DFT results

compound & symmetry & theory & result \\
\hline
AuHg$_{2}$GaTe$_{4}$ & I$\bar{4}$2m, No. 121 & r²SCAN & D$_{calc}$ 7.480 g/cm3; average nearest-neighbour interatomic distance 2.715 Å; length of lattice vector a 6.395 Å; length of lattice vector c 12.79 Å; mean Au-site bond distance (CN = 4) 2.749 Å \\
NbRu & Cmcm, No. 63 & PBEsol & D$_{calc}$ 10.20 g/cm3; average nearest-neighbour interatomic distance 2.483 Å; length of lattice vector a 3.004 Å; lattice constant b 9.662 Å; length of lattice vector c 4.352 Å; mean Ru-site bond distance (CN = 11) 2.774 Å \\
CrAlH6 & R-3 & HSE06 & D$_{calc}$ 2.082 g/cm3; average nearest-neighbour interatomic distance 1.711 Å; length of lattice vector a 4.463 Å; length of lattice vector c 11.80 Å; mean H-site bond distance (CN = 2) 1.713 Å \\
Li$_{2}$BeS$_{2}$ & Ibam, No. 72 & r²SCAN & D$_{calc}$ 1.959 g/cm3; average nearest-neighbour interatomic distance 2.261 Å; length of lattice vector a 5.672 Å; lattice constant b 9.941 Å; length of lattice vector c 5.233 Å; average distance between Li and its 10 nearest neighbours 2.803 Å \\
Sc$_{2}$TaNbO$_{8}$ & P$\bar{1}$, No. 2 & HSE06 & D$_{calc}$ 5.758 g/cm3; average nearest-neighbour interatomic distance 1.982 Å; length of lattice vector a 4.771 Å; lattice constant b 5.671 Å; length of lattice vector c 5.695 Å; average distance between Ta and its 6 nearest neighbours 1.985 Å \\
WTi$_{3}$ & Cmmm, No. 65 & r²SCAN & D$_{calc}$ 8.163 g/cm3; average nearest-neighbour interatomic distance 2.724 Å; length of lattice vector a 3.148 Å; lattice constant b 4.608 Å; length of lattice vector c 9.183 Å; mean Ti-site bond distance (CN = 8) 2.801 Å \\
Zr3Ge2Sn & P3m1 & r²SCAN & D$_{calc}$ 6.301 g/cm3; average nearest-neighbour interatomic distance 2.754 Å; length of lattice vector a 4.584 Å; length of lattice vector c 15.57 Å; mean Zr-site bond distance (CN = 4) 2.841 Å \\
SrGe3Si & I4mm & r²SCAN & D$_{calc}$ 5.115 g/cm3; average nearest-neighbour interatomic distance 2.709 Å; length of lattice vector a 4.873 Å; Ge-site bond distance averaged over the first neighbor shell 2.639 Å \\
Sr$_{2}$SCl$_{2}$ & R$\bar{3}$m, No. 166 & r2SCAN+D3(BJ) & D$_{calc}$ 3.119 g/cm3; average nearest-neighbour interatomic distance 2.910 Å; length of lattice vector a 4.327 Å; length of lattice vector c 27.41 Å; mean Sr-site bond distance (CN = 6) 2.957 Å \\
InGa$_{6}$Sb$_{7}$ & I$\bar{4}$m2, No. 119 & r²SCAN & D$_{calc}$ 5.529 g/cm3; average nearest-neighbour interatomic distance 2.673 Å; length of lattice vector a 4.389 Å; length of lattice vector c 43.20 Å; mean Sb-site bond distance (CN = 4) 2.683 Å \\
Cd5OSe4 & I-4m2 & HSE06 & D$_{calc}$ 5.770 g/cm3; average nearest-neighbour interatomic distance 2.534 Å; length of lattice vector a 4.238 Å; length of lattice vector c 28.65 Å; mean Se-site bond distance (CN = 4) 2.644 Å \\
NbAg$_{2}$Au$_{2}$ & Cm, No. 8 & r²SCAN & D$_{calc}$ 13.47 g/cm3; average nearest-neighbour interatomic distance 2.805 Å; length of lattice vector a 9.062 Å; lattice constant b 4.213 Å; length of lattice vector c 6.390 Å; conventional unit-cell parameter β 134.8 degrees \\
Cs$_{2}$TlInI$_{4}$ & P2/m, No. 10 & HSE06 & D$_{calc}$ 4.396 g/cm3; average nearest-neighbour interatomic distance 3.660 Å; length of lattice vector a 9.108 Å; lattice constant b 5.260 Å; length of lattice vector c 9.135 Å; conventional unit-cell parameter β 109.4 degrees \\
NiCd$_{3}$O$_{4}$ & Pmmm, No. 47 & r²SCAN & D$_{calc}$ 7.902 g/cm3; average nearest-neighbour interatomic distance 2.233 Å; length of lattice vector a 3.227 Å; lattice constant b 4.585 Å; length of lattice vector c 6.533 Å; mean Ni-site bond distance (CN = 6) 2.207 Å \\
V$_{2}$Tl & I4/mmm, No. 139 & r²SCAN & D$_{calc}$ 10.43 g/cm3; average nearest-neighbour interatomic distance 2.640 Å; length of lattice vector a 3.218 Å; length of lattice vector c 9.419 Å; mean V-site bond distance (CN = 9) 2.733 Å \\
Ti6Mo2CuNi3 & I4mm & r²SCAN & D$_{calc}$ 6.946 g/cm3; average nearest-neighbour interatomic distance 2.622 Å; length of lattice vector a 4.408 Å; length of lattice vector c 17.68 Å; average distance between Cu and its 14 nearest neighbours 2.820 Å; average distance between Ni and its 14 nearest neighbours 2.816 Å \\